Crystal, Space group, Functional, Absorption cross section per unit volume of a small sphere in water from 400 to 700 nm [μm²/μm³], Absorption cross section per unit volume of a small sphere in water from 700 to 1350 nm [μm²/μm³]
Au4 Rh1 Zn5, P4/mmm, r2SCAN, 21, 2.0
Ag1 In1 La1 Zn1, F-43m, r2SCAN, 20, 4.2
Au1 Se2, P21/m, r2SCAN, 13, 3.1
Ag1 Hf1 Nb1, P4/nmm, r2SCAN, 12, 5.5
InSn3, P21/m, r2SCAN, 6.1, 1.8
La2 Mg9 Y1, R-3m, r2SCAN, 19, 5.1
Hf1 Mg2 N4 Ta1, P2/m, r2SCAN, 1.8, 26
Ag7 Al4 Mg1, P-3m1, r2SCAN, 12, 5.8
Ca3Ni8In4, P63mc, r2SCAN, 21, 4.8
Al1 Co6 Ti1, P4/mmm, r2SCAN, 12, 3.4
Zr2CoRu, P4/mmm, r2SCAN, 10, 5.5
B1 Fe4 Gd1, P6/mmm, r2SCAN, 14, 4.7
Mg3 Sc1 Y2, P4/mmm, r2SCAN, 21, 7.0
TaFeB4, P6/mmm, r2SCAN, 11, 4.4
C2 F3 Sc4, P-3m1, r2SCAN+rVV10, 9.3, 13
Ca2Ir3PtSi4, P-4m2, r2SCAN, 22, 4.6